First-principles data

We ran HSE on SrFeB in P4/nmm and found that its magnetic moment is 0.43 μ_B/atom.

When PdPt5CoAl2 intermetallic in Fmm2 is calculated with SOGGA, the magnetic moment is 0.23 μ_B/atom.

When the (001) surface of cotunnite-type MnF2 in Pnma (13.7 Å film) is calculated with r²SCAN+rVV10 (remark: not the ground state), the magnetic moment is 1.67 μ_B/atom.

We ran r²SCAN on Sc2Mn2CoAl intermetallic in C2/m and found that its magnetic moment is 0.64 μ_B/atom.

We ran HSE on the (010) surface plane of Pt5Ni intermetallic in Cmmm (5.8 Å thick film) and found that its magnetic moment is 0.38 μ_B/atom.

When the (110) surface of MnRu2Sn in Fm-3m (6.5 Å film) is calculated with r²SCAN+rVV10 (remark: not the ground state), the magnetic moment is 0.80 μ_B/atom.

When Rh2CoAl intermetallic in P3m1 is calculated with HSE, the magnetic moment is 0.21 μ_B/atom.

When YPt2Ni3 intermetallic in P6/mmm is calculated with GGA-PBEsol, the magnetic moment is 0.15 μ_B/atom.

We ran GGA-PBEsol on the (110) surface plane of FePt4Pd4 intermetallic in I4/mmm (5.8 Å thick film) and found that its magnetic moment is 0.54 μ_B/atom.

When TiMn2Ga5 intermetallic in I4/mmm is calculated with r²SCAN, the magnetic moment is 0.73 μ_B/atom.

When the (001) surface of VSnS4 in P21/c (12.4 Å film) is calculated with HSE, the magnetic moment is 0.21 μ_B/atom.

When the (110) surface plane of Pt4Ni intermetallic in I4/m (8.6 Å thick film) is calculated with GGA-PBEsol, the magnetic moment is 0.21 μ_B/atom.

When the (010) surface plane of strontium chromium manganese fluoride SrCrMn2F8 in Cmmm (11.1 Å thick film) is calculated with LDA (remark: not the ground state), the magnetic moment is 1.17 μ_B/atom.

We ran HSE on the (110) surface plane of MnCo4 intermetallic in I4/m (11.6 Å thick film) and found that its magnetic moment is 2.31 μ_B/atom.

We ran GGA-PBEsol on Gd2YZn6Al6 intermetallic in Fmmm and found that its magnetic moment is 0.94 μ_B/atom.

We ran r²SCAN on Ta3V3Si2Ge in P-6 and found that its magnetic moment is 0.41 μ_B/atom.

When a (11-20) slab of barium strontium copper germanide BaSrCuGe (slab thickness of about 9 Å, indexed in the ordered cell, Ba atoms nearest the surface replaced with Li) is calculated with GGA-PBEsol (remark: doubtful), the magnetic moment is 0.03 μ_B/atom.

When NbV3As4Te4 in C2 is calculated with r²SCAN, the magnetic moment is 0.30 μ_B/atom.

When the (100) surface plane of gadolinium platinum silicide GdPt2Si2 in P4/nmm (8.3 Å thick film) is calculated with HSE, the magnetic moment is 1.41 μ_B/atom.

When the (110) surface plane of RhPd4Ni4 intermetallic in I4/mmm (11.2 Å thick film) is calculated with WC, the magnetic moment is 0.63 μ_B/atom.

When Mn3FeB3C in Pm is calculated with r²SCAN+rVV10, the magnetic moment is 1.18 μ_B/atom.

We ran r²SCAN+rVV10 on the (101) surface plane of Ta3WMn2 intermetallic in P4/mmm (11.7 Å thick film) and found that its magnetic moment is 0.34 μ_B/atom.

We ran HSE on the (0001) surface plane of TaCo3 intermetallic in P63/mmc (10.3 Å thick film) and found that its magnetic moment is 0.67 μ_B/atom.

When the (100) surface plane of strontium manganese antimonide SrMnSb2 in P4/nmm (8.7 Å thick film) is calculated with GGA-PBEsol (remark: not the ground state), the magnetic moment is 0.62 μ_B/atom.